Relaxed structures from a DFT study of the etch step (*Ge)GeF3 + H2O(g) → *GeH + GeF3(OH)(g) (H2O breaking the last Ge-Ge back bond; once the site has reacted with 2 F2) on Ge(100)-(2×1), with one F on each dimer atom

They can include metastable forms, forms that only their symmetry keeps from distorting, and reference structures, such as a clean host or a free molecule. Many lattices were held, and may come from another functional. Learned potentials proposed many of the starting structures, and made any amorphous part.

A slab (12 F, 56 Ge, 18 H and 1 O atoms), relaxed in r2SCAN+rVV10 with the first 32 atoms held:
87
Lattice="11.3135 0 0 0 11.3135 0 0 0 27.5" pbc="T T F"
H 3.677 0.849 6.007
H 9.331 0.846 6
H 4.808 1.98 6.007
H 10.467 1.982 6
H 0.846 3.674 6
H 6.505 3.677 6.007
H 1.982 4.811 6
H 7.637 4.808 6.007
H 3.674 6.503 6
H 9.334 6.505 6.007
H 4.811 7.639 6
H 10.465 7.637 6.007
H 0.849 9.334 6.007
H 6.503 9.331 6
H 1.98 10.465 6.007
H 7.639 10.467 6
Ge 2.828 0 6.937
Ge 8.485 0 6.937
Ge 0 2.828 6.937
Ge 5.657 2.828 6.937
Ge 2.828 5.657 6.937
Ge 8.485 5.657 6.937
Ge 0 8.485 6.937
Ge 5.657 8.485 6.937
Ge 1.414 1.414 8.352
Ge 7.071 1.414 8.352
Ge 4.243 4.243 8.352
Ge 9.899 4.243 8.352
Ge 1.414 7.071 8.352
Ge 7.071 7.071 8.352
Ge 4.243 9.899 8.352
Ge 9.899 9.899 8.352
Ge 11.292 0.024 9.763
Ge 2.827 2.833 9.756
Ge 8.506 2.809 9.763
Ge 11.311 5.642 9.764
Ge 5.641 5.681 9.764
Ge 2.851 8.466 9.764
Ge 8.469 8.491 9.76
Ge 5.667 11.312 9.778
Ge 7.06 4.225 11.107
Ge 9.864 7.054 11.145
Ge 1.421 9.911 11.099
Ge 4.273 1.459 11.16
Ge 1.411 4.229 11.19
Ge 4.218 7.045 11.25
Ge 7.077 9.886 11.225
Ge 9.893 1.414 11.254
Ge 2.825 0.026 12.495
Ge 8.435 5.608 12.548
Ge 11.304 8.501 12.471
Ge 5.647 2.926 12.584
Ge 0.035 2.825 12.673
Ge 2.862 5.535 12.66
Ge 5.646 8.493 12.681
Ge 8.469 11.299 12.69
Ge 1.4 7.087 13.904
Ge 6.982 1.436 14.021
Ge 9.926 4.328 14.012
Ge 7.229 7.161 14.03
Ge 10.008 9.902 14.035
Ge 4.234 10.001 14.016
Ge 1.506 1.403 14.062
Ge 4.475 4.425 14.154
Ge 2.325 8.989 15.113
Ge 3.383 2.485 15.176
Ge 5.073 0.604 15.306
Ge 8.61 2.734 15.28
Ge 10.873 6.217 15.251
Ge 9.121 8.033 15.3
Ge 0.573 10.822 15.289
F 6.401 6.377 15.415
F 9.811 1.516 15.728
H 4.28 5.754 15.848
F 2.908 8.289 16.733
F 2.923 2.914 16.823
F 8.094 3.352 16.813
O 3.944 6.091 16.765
H 3.52 7.054 16.755
F 5.483 0.143 16.94
F 0.091 5.778 16.857
F 8.618 8.408 16.925
F 0.277 11.012 16.991
F 5.541 3.995 17.608
Ge 4.956 5.486 18.13
F 6.183 6.591 18.465
F 3.921 5.364 19.454

A slab (12 F, 56 Ge, 18 H and 1 O atoms), relaxed in r2SCAN+rVV10 with the first 32 atoms held:
87
Lattice="11.3135 0 0 0 11.3135 0 0 0 27.5" pbc="T T F"
H 3.677 0.849 6.007
H 9.331 0.846 6
H 4.808 1.98 6.007
H 10.467 1.982 6
H 0.846 3.674 6
H 6.505 3.677 6.007
H 1.982 4.811 6
H 7.637 4.808 6.007
H 3.674 6.503 6
H 9.334 6.505 6.007
H 4.811 7.639 6
H 10.465 7.637 6.007
H 0.849 9.334 6.007
H 6.503 9.331 6
H 1.98 10.465 6.007
H 7.639 10.467 6
Ge 2.828 0 6.937
Ge 8.485 0 6.937
Ge 0 2.828 6.937
Ge 5.657 2.828 6.937
Ge 2.828 5.657 6.937
Ge 8.485 5.657 6.937
Ge 0 8.485 6.937
Ge 5.657 8.485 6.937
Ge 1.414 1.414 8.352
Ge 7.071 1.414 8.352
Ge 4.243 4.243 8.352
Ge 9.899 4.243 8.352
Ge 1.414 7.071 8.352
Ge 7.071 7.071 8.352
Ge 4.243 9.899 8.352
Ge 9.899 9.899 8.352
Ge 0.018 5.635 9.735
Ge 11.29 0.025 9.769
Ge 2.827 2.836 9.76
Ge 8.498 2.813 9.769
Ge 5.636 5.678 9.767
Ge 2.847 8.468 9.765
Ge 8.472 8.495 9.76
Ge 5.67 11.302 9.784
Ge 7.081 4.262 11.121
Ge 9.942 7.084 11.089
Ge 1.43 9.918 11.105
Ge 4.279 1.461 11.157
Ge 1.383 4.217 11.192
Ge 7.061 9.859 11.248
Ge 9.882 1.415 11.262
Ge 4.211 7.043 11.254
Ge 2.837 0.025 12.493
Ge 8.539 5.667 12.463
Ge 0.017 8.505 12.489
Ge 5.673 2.917 12.574
Ge 0.006 2.835 12.7
Ge 2.747 5.614 12.652
Ge 5.627 8.448 12.721
Ge 8.453 11.294 12.691
Ge 1.439 1.336 14.043
Ge 6.971 1.433 14.034
Ge 4.15 4.182 14.022
Ge 9.895 4.356 14.03
Ge 1.354 7.116 14.02
Ge 7.271 7.082 13.985
Ge 9.967 9.866 14.014
Ge 4.193 9.962 14.016
H 4.815 5.109 15.019
F 6.76 5.683 14.987
Ge 2.319 9.004 15.227
Ge 5.087 0.525 15.306
Ge 3.285 2.298 15.281
Ge 8.569 2.755 15.294
Ge 10.805 6.223 15.334
Ge 9.057 8.046 15.337
Ge 0.518 10.776 15.291
F 9.795 1.541 15.677
O 5.526 7.527 16.512
F 8.014 3.267 16.844
F 2.909 8.547 16.833
F 5.52 0.043 16.921
F 2.838 2.752 16.898
F 0.003 5.748 16.926
H 4.776 7.994 16.924
F 8.594 8.708 16.876
F 0.208 11.062 16.973
F 5.461 4.787 17.346
F 7.875 6.143 17.346
Ge 6.19 6.312 17.571
F 5.93 6.733 19.197

A slab (12 F, 56 Ge, 18 H and 1 O atoms), relaxed in r2SCAN+rVV10 with the first 32 atoms held:
87
Lattice="11.3135 0 0 0 11.3135 0 0 0 27.5" pbc="T T F"
H 3.677 0.849 6.007
H 9.331 0.846 6
H 4.808 1.98 6.007
H 10.467 1.982 6
H 0.846 3.674 6
H 6.505 3.677 6.007
H 1.982 4.811 6
H 7.637 4.808 6.007
H 3.674 6.503 6
H 9.334 6.505 6.007
H 4.811 7.639 6
H 10.465 7.637 6.007
H 0.849 9.334 6.007
H 6.503 9.331 6
H 1.98 10.465 6.007
H 7.639 10.467 6
Ge 2.828 0 6.937
Ge 8.485 0 6.937
Ge 0 2.828 6.937
Ge 5.657 2.828 6.937
Ge 2.828 5.657 6.937
Ge 8.485 5.657 6.937
Ge 0 8.485 6.937
Ge 5.657 8.485 6.937
Ge 1.414 1.414 8.352
Ge 7.071 1.414 8.352
Ge 4.243 4.243 8.352
Ge 9.899 4.243 8.352
Ge 1.414 7.071 8.352
Ge 7.071 7.071 8.352
Ge 4.243 9.899 8.352
Ge 9.899 9.899 8.352
Ge 5.66 0.016 9.746
Ge 11.288 0.021 9.77
Ge 2.829 2.838 9.763
Ge 8.506 2.802 9.769
Ge 0.007 5.638 9.773
Ge 5.638 5.676 9.768
Ge 2.844 8.464 9.763
Ge 8.477 8.489 9.757
Ge 7.057 4.221 11.115
Ge 9.857 7.037 11.149
Ge 1.404 9.888 11.104
Ge 4.253 1.424 11.151
Ge 1.439 4.239 11.22
Ge 4.253 7.083 11.249
Ge 7.108 9.964 11.164
Ge 9.895 1.415 11.271
Ge 11.297 8.465 12.485
Ge 2.814 11.301 12.494
Ge 5.691 2.832 12.559
Ge 8.421 5.605 12.564
Ge 5.666 8.62 12.583
Ge 0.026 2.843 12.675
Ge 2.836 5.647 12.691
Ge 8.471 11.297 12.726
Ge 7.154 7.241 13.925
Ge 1.392 1.292 14.012
Ge 4.23 4.134 14.017
Ge 9.892 4.293 14.033
Ge 1.355 7.1 13.999
Ge 9.948 9.803 14.045
Ge 4.196 9.961 14.026
Ge 6.981 1.416 14.093
F 5.671 6.719 14.898
Ge 3.235 2.264 15.219
Ge 2.331 8.948 15.23
Ge 5.056 0.532 15.333
Ge 8.637 2.688 15.342
F 7.167 4.648 15.309
Ge 10.82 6.162 15.297
Ge 0.52 10.723 15.294
F 9.877 1.39 15.407
Ge 9.023 7.949 15.352
Ge 5.471 4.854 15.984
O 3.434 5.465 16.644
F 2.649 2.861 16.779
F 5.431 3.288 16.802
F 2.83 8.347 16.813
F 0.055 5.698 16.889
F 5.454 0.046 16.951
F 8.465 2.969 17.027
F 8.584 8.443 16.955
F 0.231 11.049 16.975
H 2.985 4.722 17.09
H 3.38 6.255 17.207
F 5.969 5.863 17.283

A slab (12 F, 56 Ge, 18 H and 1 O atoms), relaxed in r2SCAN+rVV10 with the first 32 atoms held:
87
Lattice="11.3135 0 0 0 11.3135 0 0 0 27.5" pbc="T T F"
H 3.677 0.849 6.007
H 9.331 0.846 6
H 4.808 1.98 6.007
H 10.467 1.982 6
H 0.846 3.674 6
H 6.505 3.677 6.007
H 1.982 4.811 6
H 7.637 4.808 6.007
H 3.674 6.503 6
H 9.334 6.505 6.007
H 4.811 7.639 6
H 10.465 7.637 6.007
H 0.849 9.334 6.007
H 6.503 9.331 6
H 1.98 10.465 6.007
H 7.639 10.467 6
Ge 2.828 0 6.937
Ge 8.485 0 6.937
Ge 0 2.828 6.937
Ge 5.657 2.828 6.937
Ge 2.828 5.657 6.937
Ge 8.485 5.657 6.937
Ge 0 8.485 6.937
Ge 5.657 8.485 6.937
Ge 1.414 1.414 8.352
Ge 7.071 1.414 8.352
Ge 4.243 4.243 8.352
Ge 9.899 4.243 8.352
Ge 1.414 7.071 8.352
Ge 7.071 7.071 8.352
Ge 4.243 9.899 8.352
Ge 9.899 9.899 8.352
Ge 8.535 2.781 9.739
Ge 11.298 0.018 9.763
Ge 2.83 2.838 9.758
Ge 0.011 5.644 9.785
Ge 5.628 5.689 9.763
Ge 2.814 8.505 9.761
Ge 8.462 8.49 9.76
Ge 5.671 11.296 9.787
Ge 7.104 4.22 11.028
Ge 9.861 7.065 11.142
Ge 4.249 1.435 11.152
Ge 1.459 4.24 11.229
Ge 4.21 7.126 11.215
Ge 1.397 9.933 11.155
Ge 9.913 1.392 11.257
Ge 7.062 9.851 11.252
Ge 5.717 2.895 12.484
Ge 8.403 5.619 12.502
Ge 11.258 8.506 12.514
Ge 2.836 0.035 12.559
Ge 0.058 2.821 12.667
Ge 2.867 5.679 12.678
Ge 5.641 8.446 12.742
Ge 8.479 11.257 12.685
Ge 9.905 4.307 13.935
Ge 6.994 1.413 13.965
Ge 4.674 4.568 13.974
Ge 1.335 7.123 13.988
Ge 1.542 1.468 14.112
Ge 6.775 6.653 14.053
Ge 9.849 9.771 14.106
Ge 4.207 9.974 14.096
Ge 3.543 2.647 15.232
Ge 8.567 2.755 15.224
Ge 10.76 6.17 15.243
Ge 2.27 9.005 15.214
Ge 5.12 0.615 15.317
Ge 8.759 7.759 15.288
Ge 0.492 10.818 15.337
F 3.588 6.336 15.676
F 9.737 1.591 15.842
F 5.257 8.179 16.254
F 7.867 3.467 16.642
F 11.259 5.658 16.84
F 3.057 3.209 16.859
F 8.503 8.221 16.944
F 2.728 8.378 16.877
F 5.595 0.26 16.953
F 0.241 11.093 17.034
F 5.571 5.757 17.249
Ge 4.344 6.979 17.159
H 2.988 4.846 17.608
O 2.982 5.752 17.991
F 4.399 7.704 18.718
H 3.111 5.691 18.947

A slab (9 F, 55 Ge and 17 H atoms), relaxed in r2SCAN+rVV10 with the first 32 atoms held:
81
Lattice="11.3135 0 0 0 11.3135 0 0 0 27.5" pbc="T T F"
H 3.677 0.849 6.007
H 9.331 0.846 6
H 4.808 1.98 6.007
H 10.467 1.982 6
H 0.846 3.674 6
H 6.505 3.677 6.007
H 1.982 4.811 6
H 7.637 4.808 6.007
H 3.674 6.503 6
H 9.334 6.505 6.007
H 4.811 7.639 6
H 10.465 7.637 6.007
H 0.849 9.334 6.007
H 6.503 9.331 6
H 1.98 10.465 6.007
H 7.639 10.467 6
Ge 2.828 0 6.937
Ge 8.485 0 6.937
Ge 0 2.828 6.937
Ge 5.657 2.828 6.937
Ge 2.828 5.657 6.937
Ge 8.485 5.657 6.937
Ge 0 8.485 6.937
Ge 5.657 8.485 6.937
Ge 1.414 1.414 8.352
Ge 7.071 1.414 8.352
Ge 4.243 4.243 8.352
Ge 9.899 4.243 8.352
Ge 1.414 7.071 8.352
Ge 7.071 7.071 8.352
Ge 4.243 9.899 8.352
Ge 9.899 9.899 8.352
Ge 11.296 0.019 9.764
Ge 2.818 2.844 9.761
Ge 8.508 2.807 9.763
Ge 0 5.647 9.767
Ge 5.637 5.679 9.763
Ge 2.849 8.467 9.765
Ge 8.474 8.487 9.761
Ge 5.668 11.307 9.76
Ge 4.249 1.425 11.129
Ge 7.066 4.235 11.101
Ge 1.414 9.897 11.107
Ge 1.413 4.245 11.213
Ge 9.871 7.054 11.153
Ge 7.077 9.896 11.208
Ge 9.902 1.417 11.252
Ge 4.239 7.065 11.252
Ge 2.817 0.01 12.496
Ge 5.666 2.855 12.511
Ge 8.432 5.618 12.547
Ge 0.002 8.484 12.498
Ge 0.022 2.845 12.686
Ge 2.814 5.632 12.678
Ge 5.653 8.521 12.674
Ge 8.481 11.289 12.675
Ge 1.465 1.372 14.045
Ge 6.987 1.418 13.991
Ge 4.254 4.169 14
Ge 9.897 4.33 14.028
Ge 1.381 7.121 14.016
Ge 7.236 7.199 14.01
Ge 10.007 9.901 14.031
Ge 4.191 9.964 14.02
H 5.138 4.98 14.938
Ge 2.321 9.005 15.247
Ge 5.113 0.526 15.279
Ge 3.339 2.317 15.259
Ge 8.544 2.757 15.288
Ge 10.832 6.205 15.3
F 6.36 6.411 15.327
Ge 9.113 8.048 15.307
Ge 0.562 10.806 15.291
F 9.713 1.576 15.859
F 7.834 3.431 16.712
F 5.588 0.089 16.893
F 2.911 2.788 16.878
F 11.271 5.724 16.91
F 8.602 8.469 16.911
F 2.774 8.552 16.864
F 0.229 11.088 16.969

A slab (9 F, 55 Ge and 17 H atoms), relaxed in r2SCAN+rVV10 with the first 32 atoms held:
81
Lattice="11.3135 0 0 0 11.3135 0 0 0 27.5" pbc="T T F"
H 3.677 0.848 6.007
H 9.331 0.846 6
H 4.808 1.98 6.007
H 10.467 1.982 6
H 0.846 3.674 6
H 6.505 3.677 6.007
H 1.982 4.811 6
H 7.637 4.808 6.007
H 3.674 6.503 6
H 9.334 6.505 6.007
H 4.811 7.639 6
H 10.465 7.637 6.007
H 0.848 9.334 6.007
H 6.503 9.331 6
H 1.98 10.465 6.007
H 7.639 10.467 6
Ge 2.828 0 6.937
Ge 8.485 0 6.937
Ge 0 2.828 6.937
Ge 5.657 2.828 6.937
Ge 2.828 5.657 6.937
Ge 8.485 5.657 6.937
Ge 0 8.485 6.937
Ge 5.657 8.485 6.937
Ge 1.414 1.414 8.352
Ge 7.071 1.414 8.352
Ge 4.243 4.243 8.352
Ge 9.899 4.243 8.352
Ge 1.414 7.071 8.352
Ge 7.071 7.071 8.352
Ge 4.243 9.899 8.352
Ge 9.899 9.899 8.352
Ge 11.294 0.019 9.765
Ge 2.82 2.843 9.759
Ge 8.508 2.808 9.765
Ge 0.001 5.646 9.768
Ge 5.637 5.68 9.764
Ge 2.849 8.467 9.766
Ge 8.475 8.487 9.763
Ge 5.668 11.308 9.759
Ge 4.249 1.424 11.128
Ge 7.066 4.237 11.104
Ge 1.414 9.898 11.108
Ge 1.418 4.245 11.212
Ge 9.873 7.054 11.154
Ge 7.077 9.899 11.207
Ge 9.9 1.415 11.256
Ge 4.24 7.065 11.255
Ge 2.817 0.012 12.497
Ge 5.668 2.85 12.51
Ge 0.004 8.482 12.499
Ge 8.43 5.625 12.551
Ge 0.026 2.845 12.681
Ge 2.817 5.63 12.681
Ge 5.65 8.529 12.674
Ge 8.479 11.285 12.681
Ge 1.461 1.371 14.044
Ge 6.985 1.416 13.998
Ge 4.256 4.162 14
Ge 9.905 4.337 14.019
Ge 1.387 7.122 14.019
Ge 7.231 7.208 14.014
Ge 10.004 9.891 14.032
Ge 4.191 9.971 14.024
H 5.14 4.971 14.939
Ge 2.319 9.011 15.248
Ge 5.109 0.53 15.294
Ge 3.331 2.318 15.261
Ge 8.566 2.747 15.267
Ge 10.843 6.198 15.307
F 6.345 6.423 15.327
Ge 9.116 8.039 15.317
Ge 0.554 10.808 15.289
F 9.746 1.553 15.795
F 7.903 3.388 16.728
F 5.572 0.082 16.907
F 2.897 2.794 16.877
F 11.297 5.701 16.908
F 8.609 8.473 16.919
F 2.77 8.564 16.868
F 0.224 11.088 16.969

A slab (9 F, 55 Ge and 17 H atoms), relaxed in r2SCAN+rVV10 with the first 32 atoms held:
81
Lattice="11.3135 0 0 0 11.3135 0 0 0 27.5" pbc="T T F"
H 3.677 0.849 6.007
H 9.331 0.846 6
H 4.808 1.98 6.007
H 10.467 1.982 6
H 0.846 3.674 6
H 6.505 3.677 6.007
H 1.982 4.811 6
H 7.637 4.808 6.007
H 3.674 6.503 6
H 9.334 6.505 6.007
H 4.811 7.639 6
H 10.465 7.637 6.007
H 0.849 9.334 6.007
H 6.503 9.331 6
H 1.98 10.465 6.007
H 7.639 10.467 6
Ge 2.828 0 6.937
Ge 8.485 0 6.937
Ge 0 2.828 6.937
Ge 5.657 2.828 6.937
Ge 2.828 5.657 6.937
Ge 8.485 5.657 6.937
Ge 0 8.485 6.937
Ge 5.657 8.485 6.937
Ge 1.414 1.414 8.352
Ge 7.071 1.414 8.352
Ge 4.243 4.243 8.352
Ge 9.899 4.243 8.352
Ge 1.414 7.071 8.352
Ge 7.071 7.071 8.352
Ge 4.243 9.899 8.352
Ge 9.899 9.899 8.352
Ge 11.296 0.019 9.766
Ge 2.821 2.841 9.76
Ge 8.508 2.808 9.764
Ge 0.003 5.644 9.763
Ge 5.636 5.68 9.763
Ge 2.848 8.467 9.767
Ge 8.474 8.488 9.762
Ge 5.669 11.305 9.762
Ge 4.255 1.427 11.132
Ge 7.067 4.239 11.103
Ge 9.881 7.058 11.146
Ge 1.417 9.899 11.112
Ge 1.412 4.241 11.211
Ge 7.074 9.891 11.213
Ge 9.899 1.416 11.254
Ge 4.235 7.061 11.254
Ge 2.825 0.011 12.501
Ge 5.675 2.855 12.518
Ge 8.443 5.626 12.538
Ge 0.004 8.483 12.5
Ge 0.021 2.844 12.686
Ge 2.81 5.624 12.679
Ge 5.648 8.515 12.68
Ge 8.479 11.285 12.677
Ge 1.464 1.37 14.045
Ge 6.992 1.414 14.001
Ge 4.248 4.161 14.003
Ge 9.899 4.339 14.026
Ge 1.382 7.118 14.02
Ge 7.24 7.189 14.005
Ge 10.005 9.897 14.029
Ge 4.195 9.965 14.028
H 5.113 4.985 14.946
Ge 2.319 9.007 15.246
Ge 5.117 0.526 15.295
Ge 3.333 2.312 15.268
Ge 8.561 2.751 15.282
Ge 10.827 6.21 15.307
F 6.393 6.363 15.319
Ge 9.106 8.049 15.31
Ge 0.557 10.805 15.287
F 9.754 1.571 15.812
F 7.885 3.384 16.74
F 5.593 0.084 16.907
F 2.906 2.782 16.887
F 11.262 5.721 16.916
F 8.594 8.472 16.913
F 2.759 8.556 16.868
F 0.223 11.081 16.966
